Computed values

At the r2SCAN level, Y4RuRh (space group C2/c, No. 15) shows a resistivity times mean free path along worst axis of 57.3 ×10⁻¹⁶ Ω m².
According to r2SCAN, SrCa5Mg3 (space group P63/mcm, No. 193) has a resistivity times mean free path along worst axis of 26.4 ×10⁻¹⁶ Ω m².
According to r2SCAN, Li3Pd2Ga3 (space group R3m, No. 160) has a resistivity times mean free path along worst axis of 12.6 ×10⁻¹⁶ Ω m².
At the r2SCAN level, Mg6GaSn5 (space group P2/m, No. 10) shows a resistivity times mean free path along worst axis of 11.1 ×10⁻¹⁶ Ω m².
According to r2SCAN, Hf2In3 (space group Fdd2) has a resistivity times mean free path along worst axis of 29.2 ×10⁻¹⁶ Ω m².
At the r2SCAN level, Au3Sn4As (space group Cmmm) shows a resistivity times mean free path along worst axis of 13.8 ×10⁻¹⁶ Ω m².
At the r2SCAN level, Sc2PtAu (space group Amm2, No. 38) shows a resistivity times mean free path along worst axis of 19.5 ×10⁻¹⁶ Ω m².
According to r2SCAN, Sc6Fe2Al (space group Immm) has a resistivity times mean free path along worst axis of 62.3 ×10⁻¹⁶ Ω m² and a spin polarisation of current of 10 %.
According to r2SCAN, Mg5Si3 (space group I4/mcm, No. 140) has a resistivity times mean free path along worst axis of 44.2 ×10⁻¹⁶ Ω m².
At the r2SCAN level, Mg5Pt6Ga (space group Immm) shows a resistivity times mean free path along worst axis of 20.5 ×10⁻¹⁶ Ω m².
At the r2SCAN level, BaIrO3 (space group P63mc) shows a resistivity times mean free path along worst axis of 99.1 ×10⁻¹⁶ Ω m².
According to r2SCAN, Y3IrPtIn3 (space group P-6, No. 174) has a resistivity times mean free path along worst axis of 19.6 ×10⁻¹⁶ Ω m².
According to r2SCAN, ZrSn3 (space group Cmcm, No. 63) has a resistivity times mean free path along worst axis of 47.1 ×10⁻¹⁶ Ω m².
At the r2SCAN level, Zr2Se (space group C2/m) shows a resistivity times mean free path along worst axis of 44.9 ×10⁻¹⁶ Ω m².
According to r2SCAN, CeNi2P2 (space group I4/mmm, No. 139) has a resistivity times mean free path along worst axis of 22.1 ×10⁻¹⁶ Ω m².
According to r²SCAN+U, MoO2F (space group Cm) has a resistivity times mean free path along worst axis of 553 ×10⁻¹⁶ Ω m².
According to r2SCAN, ScFe4Si2 (space group Pnnm, No. 58) has a resistivity times mean free path along worst axis of 42.3 ×10⁻¹⁶ Ω m².
According to r2SCAN, Zr3CoB7 (space group Cmcm, No. 63) has a resistivity times mean free path along worst axis of 24.2 ×10⁻¹⁶ Ω m².
According to r2SCAN, YRh4Sn6 (space group I-42m, No. 121) has a resistivity times mean free path along worst axis of 31.9 ×10⁻¹⁶ Ω m².
According to r2SCAN, Nb5Mo (space group Cmmm, No. 65) has a resistivity times mean free path along worst axis of 6.57 ×10⁻¹⁶ Ω m².
According to r2SCAN, Rh3Ir2Zn (space group P4/mmm) has a resistivity times mean free path along worst axis of 8.83 ×10⁻¹⁶ Ω m².
At the r2SCAN level, TiPd4Zn3 (space group Pmma, No. 51) shows a resistivity times mean free path along worst axis of 30.3 ×10⁻¹⁶ Ω m².
At the r2SCAN level, PdPt14Ge (space group Cmmm, No. 65) shows a resistivity times mean free path along worst axis of 7.54 ×10⁻¹⁶ Ω m².
At the r2SCAN level, Sr2Ag3Ge (space group Pmm2, No. 25) shows a resistivity times mean free path along worst axis of 25.0 ×10⁻¹⁶ Ω m².
According to r2SCAN, MgRh6B5 (space group C2/m, No. 12) has a resistivity times mean free path along worst axis of 33.9 ×10⁻¹⁶ Ω m².
At the r2SCAN level, CoRh2InB (space group P4/mmm, No. 123) shows a resistivity times mean free path along worst axis of 33.5 ×10⁻¹⁶ Ω m² and a spin polarisation of current of -4 %.
At the r2SCAN level, HfZrMo (space group I4mm) shows a resistivity times mean free path along worst axis of 17.5 ×10⁻¹⁶ Ω m² and a spin polarisation of current of 31 %.
According to r2SCAN, YIn5 (space group Cmmm, No. 65) has a resistivity times mean free path along worst axis of 16.1 ×10⁻¹⁶ Ω m².
At the r2SCAN level, CaCoIr (space group Imma, No. 74) shows a resistivity times mean free path along worst axis of 18.4 ×10⁻¹⁶ Ω m².
At the r2SCAN level, Ta2Ni9Zn (space group P4/mmm, No. 123) shows a resistivity times mean free path along worst axis of 75.9 ×10⁻¹⁶ Ω m².
According to r2SCAN, LaPd6Sn (space group P4/mmm, No. 123) has a resistivity times mean free path along worst axis of 25.9 ×10⁻¹⁶ Ω m².
At the r2SCAN level, Zr4PdSn (space group P4/mcc, No. 124) shows a resistivity times mean free path along worst axis of 24.5 ×10⁻¹⁶ Ω m².